Computed values

With DFT-HSE06, we obtain for CuGe12Si16P3 (space group P1, triclinic) a calculated E_g^dir of 0.80 eV and a calculated band gap in the presence of spin-orbit coupling of 0.57 eV.
With DFT-r2SCAN, we obtain for Ba2ZnWO6 (barium zinc tungstate) (space group Fm-3m, cubic) an ε_STH − ε_VBM of 1.59 eV, an energy gain upon hole self-trapping of 0.47 eV and a depth of the small hole polaron state localised on oxygen of 1.59 eV.
Calculations on Cs3Bi2Cl6F3 (space group P-3m1, trigonal) with DFT-HSE06 yield a V/N of 31 A^3/atom.
Calculations on KYMnWO6 (space group P2_1, monoclinic) with r2SCAN+U yield a calculated band gap E_g of 2.7 eV.
With r2SCAN+U+rVV10, we obtain for La2MgNiO6 (space group R-3, rhombohedral) a minimum CB to CB+1 separation ΔE_min around the CBM of 0.72 eV, a m*_e along the lightest axis of 1.24 m₀, a m*_e along the heaviest axis of 1.44 m₀, an absolute CBM offset between spin channels of 0.00 eV, an energy of the next band above the CBM at the same k-point, relative to the CBM of 0.89 eV and a smallest separation ΔE_min to the next band for near-edge hole states of 0.07 eV.
Calculations on a (010)-oriented surface of Sm3Rh2Ge3 (space group Cmcm, orthorhombic) with DFT-r2SCAN yield an E_vac − E_F of 2.8 eV.
Calculations on a dilute Ti solute in beta-WB (space group Cmcm) with DFT-r2SCAN yield a solution energy of Ti on the W site of -2.49 eV, a heat of solution of titanium on the tungsten sublattice at the solubility limit of -0.16 eV, a volume change per Ti atom substituting for W of -0.7 Å^3 and a binding energy E_bind of the Ti–vacancy pair (Ti on the W sublattice) of -0.40 eV.
With DFT-r2SCAN, we obtain for a (100)-oriented surface of Ni2CuIn (space group I4/mmm, tetragonal) (spin polarization neglected) an E_surf of 1.7 J m⁻².
With r2SCAN+rVV10, we obtain for the (0001) surface of Ge3Te4 (space group R-3m) an E_surf of 0.2 J m⁻².
With r2SCAN with independent particles and HSE06's gap, we obtain for K2TiO3 (potassium metatitanate) (space group Cmcm, orthorhombic) (gap: HSE06, wavelength: 589, thickness: 500) a difference in optical absorption threshold between polarizations of 0.92 eV, an absorption coefficient at 589 nm of 0.00 per μm, a maximum theoretical power conversion efficiency (PCE) of a solar absorber layer 500 nm thick of 0.0 %, an ε_∞ (IPA) of 3.18 and an Abbe value of 36.3.
With B3LYP, we obtain for Cu8SnSi3S12 (space group P1) a calculated band gap E_g of 1.9 eV.
Calculations on a (312)-oriented surface of Th2Al (space group I4/mcm, tetragonal) with r2SCAN+rVV10 yield an E_surf of 1.5 J m⁻².
With DFT-r2SCAN, we obtain for ThRhGa (space group P-62m) a ΔE_f of -1.0 eV/atom.
With HSE06 with spin-orbit coupling where it matters, over all directions, we obtain for tetragonal dysprosium niobate (remark: without spin-orbit coupling) an electron effective mass m* of 2.94 m₀.
With DFT-r2SCAN, we obtain for Nd2GaTe (space group Cmcm, orthorhombic) (remark: 4f moments left out; the magnetic order is undecided) a max. atomic moment of 0.08 μB, a saturation magnetic polarisation J_s of 0.03 T, an abs((N_↑ − N_↓)/(N_↑ + N_↓)) at E_F of 1 % and a lowest energy among non-FM spin configurations, referenced to FM of 2 meV per magnetic atom.
Calculations on a (310)-oriented surface of La3PBr3 (space group I4_132, cubic) with DFT-r2SCAN yield an E_surf of 0.5 J m⁻².
With DFT-r2SCAN, we obtain for the (01-11) surface of Ba3MgTa2O9 (space group P-3m1) (on: cation) a cation-site CO adsorption energy of -0.64 eV.
Calculations on Mn5B6 (space group Cmmm, orthorhombic) with DFT-PBEsol yield a max. atomic moment of 1.57 μB, a saturation magnetic polarisation J_s of 0.71 T, an abs((N_↑ − N_↓)/(N_↑ + N_↓)) at E_F of 23 % and a lowest energy among non-FM spin configurations, referenced to FM of -8 meV per magnetic atom.
Calculations on LiLa(CO3)2 (space group C2/c, monoclinic) with DFT-r2SCAN yield a ρ of 3.90 g cm⁻³, an energy relative to the most stable decomposition products of -19 meV per atom and a cohesive energy of the solid of 6.10 eV/atom.
Calculations on PdSi7O16 (space group C2, monoclinic) with DFT-HSE06 yield a calculated E_g^dir of 1.79 eV.
With r2SCAN+rVV10, we obtain for a (130)-oriented surface of Sc4SeS2 (space group Cmcm, orthorhombic) an E_vac − E_F of 3.0 eV.
Calculations on LiNiFeO4 (space group C2/c) with r2SCAN+U yield a total magnetic moment per atom of 0.0 μB/atom.
With HSE06+D3, we obtain for Sr(AsF6)2 (strontium hexafluoroarsenate) (space group P-4m2, tetragonal) a V/N of 15 A^3/atom.
Calculations on Sc3SiTe2 (space group I4/mmm, tetragonal) with DFT-r2SCAN yield a V/N of 24 A^3/atom.